First-principles data

Calculations on a two-dimensional structure of Ge2O3 [R-3] (thickness 1 layer) with mBEEF (remark: doubtful: it includes the strain energy of another functional's geometry) yield a formation energy of -1.6 eV per atom.
With PBEsol+DMFT, we obtain for Li2PdI6 [P-31m] a largest lasting moment of a d shell in the paramagnet of 0.000 μB and a largest instantaneous moment of a d shell of 0.873 μB.
Calculations on Sr3CaS4 [Cmmm] with GAM yield a shear modulus (Hill average) of 33.50 GPa, a Young's modulus (Hill average) of 81.88 GPa, a Poisson's ratio (Hill average) of 0.222, a longitudinal speed of sound in a polycrystal of 5.334 km/s, a transverse speed of sound in a polycrystal of 3.187 km/s and an elastic Debye temperature of 349.4 K.
Calculations on a neutral Fe interstitial in RbFeS2O8 [P-3] (36-atom cell, from the pure elements) with r2SCAN+rVV10 (remark: not the ground state; doubtful: the run may have ended in a false, metastable or unconverged electronic or spin state) yield a formation energy of 1.1 eV.
With PET-MAD-S 1.6 (machine-learned potential), we obtain for Sc5GeTe4 [I4/m] a bulk modulus of 63 GPa.
Calculations on the LaPd8In2(010) surface [P-1] (18.5 Å thick film) with N12 yield a work function of 4.2 eV.
With DFT-PBEsol, we obtain for a neutral tin-on-germanium antisite defect (site 8 of 9) in Sn7Ge9 [P1] (Sn-rich environment, 32 atoms per supercell) a formation energy of 0.0 eV.
Calculations on the Sc4FeBi(001) surface [C2/c] (10.3 Å thick film) with SevenNet-l3i5 (machine-learned potential) yield a surface energy of 1.0 J/m².
Calculations on Y6BiSb2O6 [Fmmm] with DFT-PBEsol (remark: doubtful: it relaxed to a cell whose proportions differ from the given one's by over 8%) yield a density of states within about 0.4 eV of the Fermi level of 0.144 states/eV per atom and an energy of mixing from Y2BiO2 and Y2SbO2 in the I4/mmm structure of 0.344 meV/atom.
With DFT (LDA), we obtain for a sheet of Ga4TeS3 [Cm] (2 layers) (remark: doubtful) an ionization potential of 4.9 eV.
Calculations on the (11-20) surface of Ba2AuSi [R3m] (4.4 Å film) with r2SCAN+SOC yield a work function of 2.4 eV.
Calculations on Co substituting for Ge in hexagonal-diamond Ge [P63/mmc] (1 in 48) with DFT (r2SCAN) (remark: doubtful) yield a substitution energy of 1.7 eV.
Calculations on In substituting for Sn (site 2 of 3) in Pb3Sn3SSe5 [P3m1] (1 in 12) with DFT-PBEsol (remark: doubtful) yield a substitution energy of 0.3 eV.
Calculations on the In2HfCl2Br4(001) surface [C2/m] (17.9 Å thick film) with DFT (r2SCAN) yield an ionization potential of 6.6 eV.
Calculations on a neutral hafnium-on-platinum antisite defect (site 2 of 2) in ScHfPt4Si2 [Amm2] (32 atoms per supercell) with DFT (r2SCAN) yield a density of states within about 0.4 eV of the Fermi level of 0.346 states/eV per atom.
With DFT-PBEsol, we obtain for InGa5P2As4 [Pm] a bulk modulus of 71 GPa.
With HSE12s, we obtain for Ga substituting for Zn (site 1 of 2) in Au10Zn2Bi [P-1] (1 in 4) a density of states within about 0.4 eV of the Fermi level of 0.267 states/eV per atom.
Calculations on the Co3Ni2Ag(11-20) surface [P-6m2] (7.6 Å thick film) with DFT-PBEsol yield a density of states within about 0.2 eV of the Fermi level of 1.177 states/eV per atom, a spin polarisation near the Fermi level of -75.15 % and a largest spin moment on one atom of 1.935 μB.
With DFT-PBEsol, we obtain for arsenic replacing germanium (next to 5 Ge, 2 Mo and 3 W) in WMo4Ge10 [Fmmm] (sublattice concentration 1/30) a substitution energy of 0.2 eV.
Calculations on the Cd4HgS4Se(11-20) surface [R3m] (4.2 Å thick film) with DFT-PBEsol yield an electron affinity of 4.0 eV.
Calculations on NbV5MoMn [Amm2] with DFT (r2SCAN) yield a mean distance from V to its 14 nearest neighbours of 2.790 Å.
With HISS, we obtain for the CsCo3O6(010) surface [C2/m] (8.4 Å thick film) (remark: doubtful: this k-mesh is coarse for a metal) an ionization potential of 7.4 eV.
Calculations on a neutral Pd-on-Cu antisite in Pd2CuIn [I4/mmm] (32-atom cell) with DFT-PBEsol yield a density of states within about 0.4 eV of the Fermi level of 0.277 states/eV per atom.
With r2SCAN+SOC, we obtain for a neutral palladium vacancy (site 3 of 3) in Ba2ScPd4Sn3 [P-4m2] (30 atoms per supercell) a density of states within about 0.4 eV of the Fermi level of 0.616 states/eV per atom.